{"formula": "ThCuSi", "sg": "P-6m2, No. 187", "xc": "r²SCAN", "mean Bader basin volume (Th) [Å³]": 23.0, "mean Bader basin volume (Cu) [Å³]": 16.9, "mean Bader basin volume (Si) [Å³]": 20.7}
{"formula": "Ti5Ru6Sb", "sg": "Immm", "xc": "r²SCAN", "bulk modulus [GPa]": 230}